Simulation summary

Sc-substituted wurtzite GaN (33.3% cation-site substitution), (0001) layer biaxially strained by -1%, one quasi-random Ga₃₂Sc₁₆N₄₈ structure, one polar domain; DFT-PBEsol (remark: not checked against measurements); e33: 1.36 C/m²; e31: -0.58 C/m²; e15: -0.31 C/m²; e31,eff of a substrate-clamped thin film: -1.27 C/m²
wurtzite ZnO with Mg on 16.7% of the cation sites, (0001) film at +3% biaxial strain, one quasi-random Zn40Mg8O48 cell, single domain; r2SCAN+rVV10 (remark: not checked against measurements); e33: 2.01 C/m²; e31: -0.49 C/m²; e15: -0.38 C/m²; e31,eff of a substrate-clamped thin film: -2.03 C/m²
polar Pca2₁ phase of HfO₂ with 12.5 cat.% Ce, (001) layer strained biaxially by 0%, random alloy modelled by a single Hf₂₈Ce₄O₆₄ SQS, no domain walls, long axis as 1 and polarization direction as 3, fluorite taken as the nonpolar reference; DFT (LDA) (remark: not checked against measurements); e33: -1.58 C/m²; e31: -1.08 C/m²; e32: -1.24 C/m²; e15: -0.07 C/m²; e24: 0.72 C/m²
cation-codoped polar orthorhombic ZrO₂ containing Ca (3.12% of cation sites) and Ta (6.25% of cation sites), 0 GPa, Zr₂₉Ta₂CaO₆₄ quasirandom supercell, single configuration, single domain, 1-axis on the long axis, 3-axis on the polarization vector as defined from cubic fluorite; r2SCAN+rVV10 (remark: not checked against measurements); e33: -1.62 C/m²; e31: -1.75 C/m²; e32: -1.85 C/m²; e15: -0.24 C/m²; e24: 0.76 C/m²
La-substituted wurtzite AlN (16.7% cation-site substitution), (0001) layer biaxially strained by +3%, one quasi-random Al₄₀La₈N₄₈ structure, one polar domain; DFT (r2SCAN) (remark: not checked against measurements); e33: 1.63 C/m²; e31: -0.40 C/m²; e15: -0.34 C/m²; e31,eff of a substrate-clamped thin film: -0.99 C/m²
polar o-ZrO₂ with 3.12% of the cations replaced by Mg and 1.56% of the O sites left vacant as compensation, (001) layer strained biaxially by +1%, random alloy modelled by a single Zr₃₁MgO₆₃ SQS, no domain walls, long axis as 1 and polarization direction as 3, fluorite taken as the nonpolar reference; DFT (LDA) (remark: not checked against measurements); e33: -1.90 C/m²; e31: -1.48 C/m²; e32: -1.72 C/m²; e15: -0.28 C/m²; e24: 0.69 C/m²
cation-codoped polar orthorhombic HfO₂ containing Al (6.25% of cation sites) and V (6.25% of cation sites), 0 GPa, Hf₂₈Al₂V₂O₆₄ quasirandom supercell, single configuration, single domain, 1-axis on the long axis, 3-axis on the polarization vector as defined from cubic fluorite; hybrid DFT (HSE06) (remark: not checked against measurements; the polar phase is strongly distorted); e33: -2.45 C/m²; e31: -4.13 C/m²; e32: -1.72 C/m²; e15: -0.72 C/m²; e24: 0.60 C/m²
cation-codoped polar orthorhombic ZrO₂ containing Ga (12.5% of cation sites) and Ta (12.5% of cation sites), 0 GPa, Zr₂₄Ga₄Ta₄O₆₄ quasirandom supercell, single configuration, single domain, 1-axis on the long axis, 3-axis on the polarization vector as defined from cubic fluorite; DFT-PBEsol (remark: not checked against measurements; linear only in small strains; functionals disagree widely); e33: -2.30 C/m²
wurtzite-structure Al₀.₆₇Sc₀.₃₃N containing 4.17 at.% magnesium and 4.17 at.% titanium relative to total cations, zero external stress, random alloy modelled by one Al₂₈Sc₁₆Ti₂Mg₂N₄₈ SQS, no domain walls; hybrid DFT (HSE06) (remark: not checked against measurements); e33: 2.70 C/m²; e31: -0.69 C/m²; e15: -0.21 C/m²; e31,eff of a substrate-clamped thin film: -2.61 C/m²
polar o-HfO₂ with 6.25% of the cations replaced by Er and 1.56% of the O sites left vacant as compensation, (001) layer strained biaxially by 0%, random alloy modelled by a single Hf₃₀Er₂O₆₃ SQS, no domain walls, long axis as 1 and polarization direction as 3, fluorite taken as the nonpolar reference; DFT (LDA) (remark: not checked against measurements); e33: -1.38 C/m²; e31: -1.02 C/m²; e32: -1.29 C/m²; e15: -0.11 C/m²; e24: 0.68 C/m²
polar o-Hf₀.₅Zr₀.₅O₂ with 18.8% of the cations replaced by Eu and 4.69% of the O sites left vacant as compensation, 0 GPa, Hf₁₃Zr₁₃Eu₆O₆₁ quasirandom supercell, single configuration, single domain, 1-axis on the long axis, 3-axis on the polarization vector as defined from cubic fluorite; DFT (r2SCAN) (remark: not checked against measurements; the polar phase is strongly distorted; a more distorted form of the stress-free polar phase is lower); e33: -0.53 C/m²; e31: -0.04 C/m²; e32: -0.51 C/m²; e15: 0.03 C/m²; e24: 0.61 C/m²
polar Pca2₁ phase of Hf₀.₅Zr₀.₅O₂ with 6.25 cat.% C, 0 GPa, Hf₁₅Zr₁₅C₂O₆₄ quasirandom supercell, single configuration, single domain, 1-axis on the long axis, 3-axis on the polarization vector as defined from cubic fluorite; hybrid DFT (HSE06) (remark: not checked against measurements); e33: -0.67 C/m²; e31: -1.61 C/m²; e32: -1.21 C/m²; e15: -0.29 C/m²; e24: 0.41 C/m²